formula; symmetry; system; method; remark; result; observed
cubic diamond (C); -; Li interstitial; hybrid DFT (HSE06); "the carriers may be the host's own; a lower state may be missing; the host's gap may be too narrow; this method missed its lab check"; "E(1+/0) - E_VBM 4.74 eV; donor ionization energy (1+/0) 0.56 eV"; -
magnesium oxide MgO; -; O vacancy defect complexed with N incorporated on the O sublattice, ground-state configuration in each charge state; DD-r2SCAN; not checked against measurements; "E(1+/0) - E_VBM 4.18 eV; shift per unit pressure of the (+1/0) defect level measured from the valence band edge, ET − EV -11 meV/GPa; linear pressure coefficient of E_CBM − ε(+1/0) 75 meV/GPa"; -
cubic dysprosium oxide Dy2O3; Ia-3; Mo interstitial; G0W0 from r2SCAN + r2SCAN relaxation energies; "a lower state may be missing; less sure for a partly filled d or f shell; the host's gap may be too narrow; not converged with the cell's size; not checked against measurements"; E(1+/0) - E_VBM 4.33 eV; -
B-Ta2O5; C2/c; Zr on Ta's site; hybrid DFT (HSE06); "less sure for a partly filled d or f shell; the host's gap is unsure"; "E(1+/1-) - E_VBM 0.96 eV; E_CBM - E(1+/1-) 3.80 eV"; -
gallium nitride GaN; -; Sb incorporated on the Ga sublattice, net magnetization 0 μB (q = +2), 1 μB (q = +1); hybrid DFT (HSE06); -; "E(2+/1+) - E_VBM 2.62 eV; E_CBM - E(2+/1+) 0.59 eV"; -
diamond cubic Si; Fd-3m; Be on Si's site, net spin 0 μB at charge 0 and 1 μB at charge -1; hybrid DFT (HSE06); "the spin is unsure; depends on the cell's size"; "acceptor ionization energy (0/1-) 0.08 eV; E_CBM - E(0/1-) 1.05 eV"; Si (Fd-3m): defect level above the valence band = 0.42 eV (for Be, acceptor)
AlSb; F-43m; interstitial C; DD-RSH-CAM; "a lower state may be missing; spin-orbit coupling matters here, and is left out; a charge may not be stable; this method missed its lab check"; "acceptor ionization energy (0/1-) 1.02 eV; E_CBM - E(0/1-) 0.77 eV; E(1-/2-) - E_VBM 1.18 eV; E_CBM - E(1-/2-) 0.61 eV"; -
monoclinic scandium aluminum nitride ScAl7N8; Cm; P interstitial, alloy with an ordered atomic arrangement; G0W0 from r2SCAN + r2SCAN relaxation energies; "a lower state may be missing; the guest may have taken a host atom's site; a charge may not be stable; the host's gap may be too narrow; not converged with the cell's size; not checked against measurements"; E(1-/3-) - E_VBM 5.37 eV; -